DFT results

When a film with its surfaces parallel to the (111) planes of Ir (iridium) (approximately 11 Å thick, with Pd on the outermost Ir sites) is calculated with r2SCAN, the work function is 5.0 eV.

We ran r²SCAN+D3(BJ) on a two-dimensional (2D) nanosheet of ordered In0.5Ga0.5Se (P3m1) (4-layer slab) (remark: doubtful) and found that its valence band maximum below the vacuum level is 5.9 eV.

We ran PBE on a neutral nitrogen antisite on the phosphorus site (NP) in Ga2Al2N3P (Cm) (calculated in a cell of 32 atoms) and found that its density of states within about 0.4 eV of the Fermi energy is 0.025 states/eV per atom.

When antimony incorporated on the selenium sublattice (SbSe) (site 3 of 3) in ordered CdSe0.75Te0.25 (P3m1) (x_Sb = 8.33%) is calculated with PBE (remark: doubtful: the moment doesn't fit the electron count, so bands are partly filled on this k-mesh), the calculated occupied-unoccupied gap is 0.000 eV.

We ran LDA on HfZrO2STe (P2_1) and found that its conduction-band effective mass is 0.76 mₑ.

When periclase (magnesia) is calculated with PBEsol+D3(BJ), the formation enthalpy is -3.0 eV atom⁻¹. When MgO (Fm-3m) is measured, the formation enthalpy is -601.7 kJ/mol (NaCl type, 298 K).

When Ga2BSbAs2(11-20) surface (P3m1) (7.8 Å thick layer) is calculated with r2SCAN, the surface energy per unit area is 0.7 J/m².

We ran Stillinger-Weber (force field) on CdZn3SeS2Te (Pmm2) and found that its cell volume per atom is 24 A^3/atom.

When PbSbO2Cl(100) surface (Cmcm) (8.5 Å thick layer) is calculated with PBEsol, the valence band maximum below the vacuum level is 6.0 eV.

When Sc2CN (P4/mmm) is calculated with MACE-MPA-0 (machine-learned potential), the max. Γ phonon freq. (computed cell) is 516.7 cm⁻¹ and the mixing energy relative to ScN and ScC in the Fm-3m structure is 61.84 meV per atom.

We ran vdW-DF on cubic zirconium mononitride(001) surface (9.2 Å thick layer) and found that its work function is 2.0 eV. When ZrN (Fm-3m) is measured, the work function is 3.9 eV.

We ran r2SCAN on Sb substituting for Sn (4-fold site) in Sn3N4 (I41/amd) (1 in 12) (remark: doubtful) and found that its M_tot per cell is 0.222 μB and its maximum local spin moment is 0.039 μB.

We ran PBEsol on the (100) face of HfSiO4 (hafnium orthosilicate) (Pmn2_1) (8.9 Å thick layer) and found that its mean nearest-neighbor separation is 1.790 Å, its geometric slab thickness excluding atomic radii is 7.992 Å and its separation of the closest pair of atoms is 1.624 Å.

We ran BLYP on beta-iron monoboride(001) surface (Pnma) (4.0 Å thick layer) (remark: doubtful: it includes the strain energy of another functional's geometry) and found that its surface energy per unit area is 1.9 J/m².

We ran PBEsol on Ta substituting for Zr in MgPbZr2S6 (Pm) (1 in 6) and found that its unit-cell parameter a is 4.380 Å, its b lattice parameter is 9.877 Å, its cell length c is 6.199 Å, its average of the 5 shortest interatomic distances from the doping site is 2.403 Å and its relative variation of the volume per atom is -1.095 %.

When ordered CdTe0.75S0.25 (P-43m) is calculated with RPBE, the arithmetic mean of the Voigt and Reuss shear moduli is 12.15 GPa, the VRH-averaged elastic modulus E is 32.41 GPa, the mixing energy relative to CdTe and CdS in the F-43m structure is 25.71 meV per atom, the Poisson's ratio from the Hill-averaged bulk and shear moduli is 0.333, the speed of sound (longitudinal, polycrystalline) is 3.080 km s⁻¹ and the polycrystalline shear wave velocity is 1.541 km s⁻¹.